Calculated properties

RbBaTaS4 in Pnma (gap: HSE06, wavelength: 589, thickness: 500) was studied in r²SCAN with independent particles and HSE06's gap, at 589 nm, where its index of refraction at λ = 589 nm (if hν is below the direct bandgap) equals 2.28 and its birefringence Δn at 589 nm for a photon energy below the direct gap equals 0.035.
Fe₂Y₃Si₃ in Cmcm, #63 was studied in r2SCAN, where its equilibrium crystal shape (ECS) elongation equals 1.17, its flatness of the Wulff polyhedron equals 1.239, its percentage area of the main crystallographic form in the equilibrium habit equals 23 %, its mean surface energy of the equilibrium morphology equals 1.37 J/m², its formation energy of a 5 nm nanoparticle equals -0.428 eV per atom and its Wulff shape sphericity Ψ equals 0.93.
Within HSE06, Gd7Ni8TiO16 in P-1 is found to have a calculated VBM–CBM gap of 1.43 eV.
Nᵢ in thortveitite-type indium pyrosilicate was studied in r²SCAN, against HSE06's band edges, where its donor ionisation energy (E_C − E_D) equals 2.72 eV, its acceptor level above the VBM equals 3.96 eV and its distance of the deepest charge transition level from the closer band edge equals 1.99 eV.
Within r2SCAN, ZnBaS₂(1 0 1) surface in Pnma, #62 is found to have an ionization potential (IP) of 4.70 eV.
Sn₃Cu₁₀ in P6₃/m, #176 was studied in PBEsol, where its G equals 49 GPa and its Young modulus equals 131 GPa.
Within r2SCAN, a neutral Al vacancy in Zr6Rh7Al16 in Fm-3m (Al-rich) is found to have a ΔE_f of 2.54 eV.
Ir₄YCa(3 1 1) surface in F4̄3m, #216 was studied in r2SCAN, where its E_surf equals 1.95 J/m².
Oᵢ in Ru₇Mo in P6̄m2, #187 was studied in r2SCAN, where its O–host binding energy for a single guest atom equals -0.44 eV, its volume change on inserting one O atom equals 10.9 Å³ and its net cell magnetic moment change ΔM for one added O atom equals 0.00 μ_B.
Within PBEsol, IrTi₃N in Imma, #74 is found to have a net spin moment of 0.00 μ_B/atom.
Pt₃Ca in Pm3̄m, #221 was studied in r2SCAN, where its ρ equals 15.44 g/cc, its energy above the convex hull of competing phases equals 188 meV per atom, its cohesive energy equals 5.40 eV per atom and its density of states at the Fermi level equals 1.00 per eV per atom.
AlSc₂B₆ in P6/mmm, #191 was studied in r2SCAN, where its mean atomic volume equals 9.4 Å3/atom.
Sn₄Cu₈Sr₃(101̄0) surface in P6₃mc, #186 was studied in r2SCAN, where its E_surf equals 0.92 J/m².
Na₂ZnSiO₄ (sodium zinc orthosilicate) in Pc, #7 was studied in TASK, where its calculated min. direct gap minus E_g (TASK mGGA) equals 0.18 eV.
RhTaSi in Pnma, #62 was studied in r2SCAN, where its transport spin polarization (negative if minority spins dominate) equals 0.00 %, its lowest plasma frequency ω_p along any direction equals 1.60 eV, its max. eigenvalue of the ω_p tensor equals 1.95 eV, its resistivity–mean free path product equals 53.3 10⁻¹⁶ Ω m², its ρλ figure of merit along the optimum axis equals 42.5 10⁻¹⁶ Ω m² and its worst-axis ρλ product equals 61.1 10⁻¹⁶ Ω m².
Ga₄Ti₂Y in I4/mmm, #139 was studied in r2SCAN, where its site magnetic moment (max.) equals 0.76 μ_B, its spontaneous magnetization equals 0.00 T, its Fermi-level spin polarization magnitude equals 0.00 % and its energy by which FM order is favored over the best competing order equals -14 meV per magnetic atom.